DFT results

According to AM05, Cu4In3Sn (Pmm2) has an average DOS within approximately ±0.4 eV of the Fermi level of 0.321 states/eV per atom. At the HSE03 level, the (110) facet of NbSc₂Zn (P4/mmm) (8.7 Å film) shows a computed E_gap of 0.0 eV. At the r²SCAN level, the (112̄0) facet of CaCu₂S₂ (P3̄m1) (3.8 Å film) shows a computed E_gap of 1.7 eV. According to PBEsol, BP₂Ti₆ (P6̄2m) has an average DOS within approximately ±0.2 eV of the Fermi level of 0.341 states/eV per atom, a Hill shear modulus of 119.2 GPa, a polycrystalline Young's modulus (Hill) of 291.3 GPa, an elastic stiffness constant C11 of 341.0 GPa, an elastic stiffness constant C12 of 103.9 GPa and an elastic stiffness constant C13 of 101.5 GPa. At the PBEsol+DMFT level, Al₅Fe₄Ni (P4/mmm) shows a max. long-lived d moment (PM state) of 0.637 Bohr magnetons, a maximum equal-time d-shell moment of 1.748 Bohr magnetons and an effective mass enhancement of 1.674. At the AM05 level, a neutral Ni monovacancy in Co₂NiSi₅Ti (P3m1) (36-atom cell, from the pure elements) (remark: doubtful: it includes the strain energy of another functional's geometry) shows an E_f of 2.8 eV. At the HSE06 level, Sn substituting for Al in Al2CS (P-4m2) (1 in 16) shows a computed highest occupied to lowest unoccupied eigenvalue gap of 0.000 eV. According to r2SCAN+SOC, the (100) facet of AuInPd₄ (C2/m) (12.6 Å film) has a vacuum work function of 4.5 eV. Measurements on bulk CaRuO3 (Pnma) find a band gap of 0 eV (a metal, no gap). At the HSE06 level, the (112̄0) facet of CaRuO₃ (calcium ruthenium trioxide) (R3̄c) (5.5 Å film) (remark: doubtful: the run may have ended in a false, metastable or unconverged electronic or spin state) shows a computed E_gap of 1.4 eV. According to r2SCAN+rVV10, a Zn-for-In substitution in CIn₂La₆ (Fm3̄m) (1 in 8) has a substitutional energy of 1.5 eV. According to r²SCAN, SSeSnSr (Cm) has a conduction-band effective mass of 0.20 m_0. According to r2SCAN+SOC, HfN₇NbTi₅ (Imm2) (remark: doubtful: it includes the strain energy of another functional's geometry) has an enthalpy of formation of -1.8 eV per atom. At the HISS level, a neutral Te monovacancy (next to 1 V and 2 Zr) in a sheet of Te₆VZr₂ (27-atom cell) (remark: doubtful: this k-mesh is coarse for a metal) shows a vacuum work function of 5.1 eV. According to PBEsol+DMFT, the (101̄0) facet of AlCu₂FeO₄ (P3̄m1) (9.8 Å film) has a computed E_gap of 2.3 eV. At the BEEF-vdW level, the (100) facet of AuBaCoP (P4/nmm) (5.7 Å film) shows a largest atomic spin magnetic moment of 0.000 Bohr magnetons. At the r²SCAN level, a neutral Al vacancy in RuAl12 (Im-3) (26-atom cell) shows an average outward movement of the atoms coordinating the defect site of -0.038 angstrom and a largest atomic shift in the host crystal of 0.193 angstrom. At the HSE06 level, a neutral N monovacancy (site 2 of 3) in CCrN₃Ti₃ (R3m) (32-atom cell) shows an average DOS within approximately ±0.4 eV of the Fermi level of 0.227 states/eV per atom, a spin polarization P close to the Fermi level of -25.24 %, a total magnetic moment per cell of 8.909 Bohr magnetons and a largest atomic spin magnetic moment of 2.457 Bohr magnetons. At the HSE12s level, La₅Pt₂Sn (Fmmm) shows an average DOS within approximately ±0.4 eV of the Fermi level of 0.814 states/eV per atom. According to HSE06, the (101) facet of Mo₅W₄Zr (P4/mmm) (12.4 Å film) (remark: doubtful: it includes the strain energy of another functional's geometry) has a γ_surf of 3.6 J m-2. According to HISS, AlO₄W (C2/m) has a computed largest gap near EF of 2.904 eV and a computed highest occupied to lowest unoccupied eigenvalue gap of 2.904 eV. According to PET-MAD-S 1.6 (machine-learned potential), TaNb3N5 (Cm) has a Hill shear modulus of 132.2 GPa, a polycrystalline Young's modulus (Hill) of 339.2 GPa, a max. Γ phonon freq. (computed cell) of 613.4 1/cm, an alloy formation enthalpy from the I4/m parent compounds Ta₄N₅ and Nb₄N₅ of -11.66 meV per atom, a Poisson's ratio (Hill) of 0.282 and a longitudinal sound velocity vl (polycrystalline) of 7.080 km/s. At the PBEsol level, the (110) facet of AlPt₂Ti (P4/mmm) (8.0 Å film) shows a γ_surf of 2.0 J m-2. According to WC, a neutral interstitial H atom in GeTe₂Y₃ (P3̄m1) (24-atom cell, from the pure elements) (remark: doubtful: it includes the strain energy of another functional's geometry) has an E_f of 0.0 eV. According to HSEsol, a Cu-for-Ca substitution in AlCaF₆In (P312) (1 in 6) has a computed highest occupied to lowest unoccupied eigenvalue gap of 2.900 eV, a total magnetic moment per cell of 1 Bohr magnetons and a largest atomic spin magnetic moment of 0.836 Bohr magnetons. According to r²SCAN, C₂MnY (P6₃/mmc) has a magnetization M of 0.6 μB/atom. At the PBEsol level, ordered Rb₃.₅K₀.₅HClBr₂ (Cm) (remark: doubtful) shows a harmonic mean of the directional hole effective masses of 4.129 m_0. At the HSE06 level, a neutral Zn monovacancy (next to 1 Se and 3 Te) in CdSe₂TeZn₂ (P3m1) (24-atom cell, from the pure elements) (remark: doubtful: it includes the strain energy of another functional's geometry) shows an E_f of 3.4 eV. According to HSE12s, the (110) facet of Ag₂Ba₄Pt (C2/m) (13.5 Å film) (remark: doubtful: it includes the strain energy of another functional's geometry) has a γ_surf of 0.5 J m-2. At the r²SCAN level, Fe₂Pt₂V (C2/m) (remark: doubtful) shows a computed E_gap of 0.0 eV. At the HSE06 level, the (010) facet of Co₂Ni₃Pt (Amm2) (7.7 Å film) (remark: doubtful: the run may have ended in a false, metastable or unconverged electronic or spin state) shows a magnetization M of 1.2 μB/atom. At the PBEsol level, a neutral Zr monovacancy (site 2 of 3) in CrN₇Zr₆ (R3̄m) (42-atom cell) (remark: doubtful: it relaxed to a cell whose proportions differ from the given one's by over 8%) shows an average DOS within approximately ±0.4 eV of the Fermi level of 0.273 states/eV per atom, a spin polarization P close to the Fermi level of -15.22 %, a total magnetic moment per cell of 5.902 Bohr magnetons and a largest atomic spin magnetic moment of 1.884 Bohr magnetons. At the HISS level, K₃Na₃Nb₈O₃₅P₅ (R32) shows an average DOS within approximately ±0.4 eV of the Fermi level of 0.113 states/eV per atom.